Simulation summary

- Mo3S4Se2 in Cm: PBE+D3(BJ) theoretical Eg 0.79 eV